Computed values

hybrid DFT (HSE06) gives Ru3(CO)6Cl6·8H2O (P-1) a calculated Eg (direct) of 2.44 eV and a calculated energy gap including spin-orbit interaction of 2.38 eV.
DFT (r2SCAN) predicts that the Mössbauer signal from 193Ir nuclei in sodium barium iridium hydride (NaBaIrH6) (F-43m) has an isomer shift (IS) at the Ir site relative to Ir metal of 0.40 mm/s and an electric quadrupole splitting at the iridium nucleus of 0.00 mm/s.
r2SCAN+rVV10 gives gold chromium telluride (AuCr2Te4) (Fd-3m) an occupation n_5d per Au atom of 9.7, an occupied Au 5d band center relative to the Fermi level of -4.20 eV, an occupation n_3d per Cr atom of 4.9, an occupied Cr 3d band center relative to the Fermi level of -2.05 eV, an occupation n_5s per Te atom of 1.8 and an occupied Te 5s band center relative to the Fermi level of -11.32 eV.
r2SCAN+U gives FeSnF6 (C2/m) a separation of the two highest valence bands in the VBM spin channel of 1.81 eV.
DFT (r2SCAN) predicts that the Rh-Zn-Ga compound Rh6ZnGa5 (Cmmm) has a Fermi-level density of states of 0.16 per eV per atom.
r2SCAN+U predicts that tantalum tungsten oxide (TaWO5) (C2/c) has an average net Bader charge per Ta atom of 3.08 e, an average net Bader charge per W atom of 2.95 e and an average net Bader charge per O atom of -1.20 e.
DFT (r2SCAN) gives the Hf-Cu-Al compound HfCuAl (Imma) an absolute value of eQV_zz/h at the copper nucleus of 13.5 MHz, a maximum copper nuclear quadrupole resonance (NQR) frequency of 7.46 MHz, a Vzz(Al) of 1.13 ×10²¹ V/m², an EFG asymmetry parameter η at the Al site of 0.01, an absolute value of eQV_zz/h at the aluminum nucleus of 3.99 MHz and a maximum aluminum nuclear quadrupole resonance (NQR) frequency of 1.20 MHz.
DFT (r2SCAN) predicts that hafnium nickel boride (HfNi5B2) (Immm) has a hyperbolic bandwidth of 0.00 eV and an average interband ε₂ between 800 and 2500 nm of 53.